| formula | space group | functional | result |
|---|---|---|---|
| Cs2Li2SnBr6 | C2/m, No. 12 | r2SCAN+rVV10 | volume 35.6 Å³/atom |
| rhombohedral Y2Ni7 | - | DFT-r2SCAN | energy above hull 0.0 meV/atom; cohesive energy 4.87 eV/atom; density 7.86 g/cm³ |
| Sr2Y4Sb3N2 | I4/mmm | r2SCAN+rVV10 | states at Fermi level with spin-orbit coupling 0.25 per eV per atom |
| BaCa2Au2 | I4/mmm, No. 139 | DFT-r2SCAN | mean Bader charge (Ba) 1.21 e; mean Bader charge (Ca) 1.23 e; mean Bader charge (Au) -1.83 e |
| Y3AgAu2 | P4/mmm, No. 123 | DFT-r2SCAN | nearest neighbours (Y–Au) 3.08 Å; nearest neighbours (Y–Ag) 3.14 Å |
| Ti4ZnBi | Cmmm | DFT-r2SCAN | absorption of a small sphere in water (400 to 700 nm) 13 μm²/μm³; absorption of a small sphere in water (700 to 1350 nm) 4.6 μm²/μm³ |
| C16H15N3 | P-1, No. 2 | r2SCAN+rVV10 | elastic constant (C44) 3.6 GPa; elastic constant (C55) 8.7 GPa; elastic constant (C66) 4.1 GPa; elastic constant (C14) -1.0 GPa; elastic constant (C15) 6.1 GPa; elastic constant (C16) 1.5 GPa |
| C13H13ClFNO6 | P21, No. 4 | r2SCAN+rVV10 | formation energy -0.35 eV/atom |
| KScGeCl6 | P-31c | r2SCAN+rVV10 shifted to the HSE06 gap | refractive index at 589 nm (across c) 1.94; refractive index at 589 nm (along c) 1.84 |
| Ba2CmReO6 | Fm-3m, No. 225 | DFT-r2SCAN | plasma frequency 1.90 eV; rms Fermi velocity 2.39 ×10⁵ m/s; resistivity times mean free path 33.7 ×10⁻¹⁶ Ω m²; spin polarisation of current -100 % |
| LaGeF7 | P21/c, No. 14 | DFT-r2SCAN | formation energy -3.49 eV/atom |
| Mg15Ga | P-6m2 | DFT-r2SCAN | formation energy -0.01 eV/atom |